Simulation summary

At the PET-OMat-S (machine-learned potential) level, YRhZnCd3 (space group No. 160) shows an energy of formation of -0.22 eV/atom.

At the hybrid DFT (HSE06) level, the (11-20) facet of SrHfP2 (space group No. 160) (t_film = 9.6 Å) shows an electron affinity of 3.29 eV.

According to vdW-DF3-opt2, Li4OCl2 (space group No. 139) has a volume of 13.2 Å³/atom.

At the DFT (r2SCAN) level, Ti2Ag3 (space group No. 139) shows a lattice constant a of 3.400 Å, a lattice constant c of 14.86 Å, a density of 8.108 g/cm³, a mean distance to the nearest neighbour of 2.825 Å and a mean distance from Ag to its 14 nearest neighbours of 3.011 Å.

At the rMS-RPBEl level, In3Se2S2 (space group No. 74) (remark: doubtful: the cell and its end members may not have kept one structure) shows an energy of mixing from In3S4 and In3Se4 in the Fd-3m structure of 5.597 meV/atom.

According to PET-OMat-S (machine-learned potential), BaZnSe2 (space group No. 84) has an energy of formation of -1.29 eV/atom.

At the r2SCAN+SOC level, Y6Ga2Al (space group No. 189) shows a volume of 26.9 Å³/atom.

At the r2SCAN+SOC level, CaSn2S5 (space group P-1) (remark: doubtful: it includes the strain energy of another functional's geometry) shows an energy of formation of -0.92 eV/atom.